mBEEF gives Co3Ni (P63/mmc, hexagonal) (at 8 GPa) (remark: doubtful: it includes the strain energy of another functional's geometry) an enthalpy relative to the P-6m2 structure of -29.65 meV/atom.